Q: What does r²SCAN give for interstitial H near the interface of HfO2 on GaN(0001) (1.1 Å into the amorphous HfO2 from interface 1, the Ga face, (0001), of GaN against HfO2, bonded to 1 O at charge +1, bonded to 1 Ga + 1 Hf at charge -1, Fermi level at the VBM of GaN, against H2 molecules) (remark: one site in one model; not checked against measurements)?
A: The ΔHf (q = +1) is -2.37 eV.

Task: estimate the r²SCAN result for an In atom (bonded to 5 O at 2.06 to 2.27 Å) in amorphous InGaZnO4 (cooled at 3 K/ps) (defect-free, quenched sample 6) (remark: such values missed their lab check, which had only other elements; a learned potential made the glass).
Answer: quadrupole coupling constant C_Q of ¹¹⁵In -229 MHz and quadrupole asymmetry parameter η 0.36